DFT results

Hf2Mn3Al (P6_3/mmc) was studied in r2SCAN, where its optical reflectivity R at 450 nm equals 54 %, its optical reflectivity R at 550 nm equals 54 %, its optical reflectivity R at 633 nm equals 56 % and its optical reflectivity R at 650 nm equals 56 %. ErZnSn2 (P4/nmm) was studied in r2SCAN, where its optical reflectivity R at 450 nm equals 60 %, its optical reflectivity R at 550 nm equals 56 %, its optical reflectivity R at 633 nm equals 54 % and its optical reflectivity R at 650 nm equals 54 %. Within r2SCAN, CoPd6Au (P4/mmm) is found to have an optical reflectivity R at 450 nm of 63 %, an optical reflectivity R at 550 nm of 67 %, an optical reflectivity R at 633 nm of 70 % and an optical reflectivity R at 650 nm of 70 %. Sc5RhIn4 (P4/mmm) was studied in r2SCAN, where its optical reflectivity R at 450 nm equals 47 %, its optical reflectivity R at 550 nm equals 47 %, its optical reflectivity R at 633 nm equals 48 % and its optical reflectivity R at 650 nm equals 48 %.